Calculated properties

When tetragonal AlCo2Ir (P4/mmm, No. 123) is calculated with DFT-PBE, the density of states within about 0.2 eV of the Fermi energy is 1.193 states/eV per atom, the mean magnitude of the group velocity on the Fermi surface is 2.588 10⁵ m/s, the spin polarisation in the vicinity of the Fermi level is 4.95 % and the maximum site-projected spin moment is 0.262 μ_B.